Calculated properties

[r2SCAN+rVV10] amorphous Al₂O₃ film surface carrying 7.2 fluorine atoms per nm², reaction Al(OCH3)2* + F* + CH3OH(g) → Al(OCH3)3* + HF(g) at a top Al atom (originally bonded to 2 O and 2 F), surface area of 1.11 nm² per cell (remark: not checked against measurements; a state may be metastable; one patch of a glass that a learned potential made; the surface is metastable, as it has a lower form): reaction energy of the ligand's uptake = 0.90 eV
[HSE06-D3(BJ)//r2SCAN+rVV10] surface-fluorinated monoclinic HfO₂(1̄11) (F coverage: 18.3 atoms/nm²), reaction Hf* + F* + CH3COOH(g) → Hf(CH3COO)* + HF(g) at a top Hf atom (originally bonded to already come out onto the surface, 6.3 Å from its site, and has 6 F), rebuilt surface, 1.31 nm² simulation cell (remark: not checked against measurements; a state may be metastable; the surface has many rebuilt forms, and lower ones may exist; the surface is metastable, as it has a lower form): reaction energy of the ligand's uptake = -0.33 eV
[HSE06-D3(BJ)//r2SCAN+rVV10] α-AlF₃(011̄2) (CN = 5 site), reaction Al(NH2)* + F* + NH3(g) → Al(NH2)2* + HF(g) at a top Al atom (originally bonded to 5 F), surface area of 1.92 nm² per cell (remark: not checked against measurements): reaction energy of the ligand's uptake = 0.95 eV